{"formula": "SnZn4Cu3Ni2", "sg": "R3m", "case": "(0001)-oriented surface", "xc": "RPBE", "ΔE_H (RPBE) [eV]": 0.11}
{"formula": "Ca3MoO6", "sg": "R3", "case": "(11-20) surface, against: GaAs", "xc": "HSE06, as a correction to r2SCAN+U", "remark": "a learned potential puts a cut that couldn't be used 0.14 J/m² lower", "ionization energy (HSE06) [eV]": 7.30, "electron affinity χ calculated with HSE06 [eV]": 3.18}